Calculated properties

Compound, Space group, System, Theory, Remark, ²⁷Al nuclear quadrupole coupling constant (NQCC) [MHz], Voronoi spin population of the atom [electrons]
theta-Al2O3, -, "Al-site vacancy, charge 0, spin 3/2, on the Al site with 4 O at a mean 1.77 Å, about C2 symmetry, nucleus: Al with 6 O at 1.85 to 2.02 Å, 1.9 Å from the atom with the most spin, mean of 4 alike", DD-PBE0 on HSE06 geometries, the ground state is unsure, 3.49, -0.005
wurtzite AlN, P63mc, "vacancy of Al next to interstitial H, charge 0, spin 1, about Cs symmetry, nucleus: Al with 4 N at 1.84 to 1.92 Å, 4.55 Å from the atom with the most spin", DD-PBE0 on HSE06 geometries, -, -5.26, 0.002